{"compound": "Mg6LaCu2", "space_group": "P4/mmm", "method": "r2SCAN", "lattice parameter along the a axis [Å]": 4.340, "c-axis lattice parameter [Å]": 10.41}